Calculated properties

Task: estimate the r²SCAN result for Fe3Rh4Al in Pmmm.
Answer: unscreened plasma energy of the conduction electrons 4.48 eV, minimum unscreened ħω_p over polarizations 3.89 eV, lowest volume plasmon energy Ep 15.14 eV, solar absorptance αs (opaque) 43 %, visible light transmission (VLT) through a 10 nm film 17 % and width of the hyperbolic frequency range 0.00 eV

Q: What does r2SCAN+rVV10 give for Nb3PoAt7 in P3m1?
A: The formation energy per atom is -0.39 eV/atom.